DFT results

r²SCAN run on orthorhombic Ca2NiCuGa (Imm2) finished: CIELAB lightness = 81, CIELAB red-green coordinate a* = -3, b* = 3, CIELAB chroma = 4
r²SCAN run on rhombohedral Ag2Ga4Al (R-3m) finished: CIELAB lightness = 92, CIELAB red-green coordinate a* = 1, b* = -1, CIELAB chroma = 1
r²SCAN run on YAuZn (P63/mmc) finished: CIELAB lightness = 81, CIELAB red-green coordinate a* = -5, b* = 15, CIELAB chroma = 16
r²SCAN run on orthorhombic LaYCu2 (Amm2) finished: CIELAB lightness = 78, CIELAB red-green coordinate a* = 2, b* = 8, CIELAB chroma = 9
r2SCAN+rVV10 run on BaGaAs (C2/m) finished: CIELAB lightness = 67, CIELAB red-green coordinate a* = 0.00, b* = -5, CIELAB chroma = 5
r²SCAN run on tetragonal Mg2Rh5CuSi2 (P4/mbm) finished: CIELAB lightness = 76, CIELAB red-green coordinate a* = 1, b* = 4, CIELAB chroma = 4
r²SCAN run on Ca2Rh5GeSi2 (P4/mbm) finished: CIELAB lightness = 77, CIELAB red-green coordinate a* = 0.00, b* = 6, CIELAB chroma = 6
r²SCAN run on tetragonal FeNi4Pt4 (I4/mmm) finished: CIELAB lightness = 87, CIELAB red-green coordinate a* = 0.00, b* = 3, CIELAB chroma = 3
r²SCAN run on ZrTi3N (Pm-3m) finished: CIELAB lightness = 78, CIELAB red-green coordinate a* = 1, b* = -3, CIELAB chroma = 4
r²SCAN run on RhPt2Au (R-3m) finished: CIELAB lightness = 87, CIELAB red-green coordinate a* = 0.00, b* = 5, CIELAB chroma = 5
r²SCAN run on tetragonal Ni7GeSi2 (I4/mmm) finished: CIELAB lightness = 81, CIELAB red-green coordinate a* = 1, b* = 8, CIELAB chroma = 8
r²SCAN run on hexagonal Zr5Sb4 (P63/mcm) finished: CIELAB lightness = 73, CIELAB red-green coordinate a* = 5, b* = 5, CIELAB chroma = 7